Calculated properties

formula & space group & system & theory & remark & result \\
\hline
DyMoO4Cl & C2/m & (001) surface, ending in O over Mo, from the bulk band edges & DFT (r2SCAN) & 4f levels left out & EA 5.25 eV \\
Ba4 O8 Rh1 Sb1 & #65 & Sb$_\text{i}$ defect & r²SCAN with HSE06 band edges & further charges may be stable & unpaired electron count at charge +3 0.00; unpaired electron count at charge +2 1 \\
barium orthothiophosphate(10$\bar{1}$1) slab & #164 & terminated by 2 S over Ba, from the bulk band edges & r²SCAN+rVV10 & - & EA 3.23 eV \\
In2 Nb2 S6 Zr1 & #155 & - & r²SCAN+rVV10 & - & NN Nb–S separation 2.49 angstrom; NN Zr–S separation 2.57 angstrom; NN In–S separation 2.86 angstrom \\
lithium oxide & #225 & Zn$_\text{Li}$ defect & r²SCAN with HSE06 band edges & - & full width at half maximum of the emission band at 300 K for hole capture at charge 0 0.81 eV \\
Co1 Nb1 Si1(210) slab & #62 & terminated by Si over Nb & DFT (r2SCAN) & - & workfunction 4.63 eV \\
tetragonal erbium pyrogermanate & - & Er$_\text{i}$ defect & hybrid DFT (HSE06) & 4f levels left out & E(3+/+) - E$_{VBM}$ 3.55 eV; E$_{CBM}$ - E(3+/+) 2.23 eV \\
tetragonal spinel zinc manganite(110) slab & - & terminated by half a layer of Zn over 2 O & r²SCAN+U & - & displacement of surface zinc atoms away from the middle of the slab -0.87 angstrom \\
Ir1 Ta1(001) slab & #51 & terminated by Ta over 2 Ir & DFT (r2SCAN) & - & half the trace of the surface stress tensor (tensile positive) 2.5 N/m \\
SnSe1.848O0.152 & P-3m1 & random alloy & r²SCAN+rVV10 & - & average tin–selenium nearest-neighbour (NN) separation 2.71 angstrom; average tin–oxygen nearest-neighbour (NN) separation 2.16 angstrom \\
Ag3 F6 Na3 O6 W2 & #148 & O$_\text{F}$ defect & r²SCAN with HSE06 band edges & further charges may be stable & E(0/-) - E$_{VBM}$ 1.28 eV; E$_{CBM}$ - E(0/-) 2.74 eV \\
yttrium(III) sulfide & #62 & V$_\text{S}$ defect, 4c position, (x, y, z) = (0.27, 0.25, 0.19), growth chemical potentials minimizing the defect's E$_{form}$ & r²SCAN with HSE06 band edges & further charges may be stable & formation energy E$_{f}$ of the defect with charge +2 for a Fermi level at the top of the valence band -2.54 eV; formation energy E$_{f}$ of the defect with charge +1 for a Fermi level at the top of the valence band -1.18 eV; formation energy E$_{f}$ of the defect with charge 0 for a Fermi level at the top of the valence band 0.25 eV \\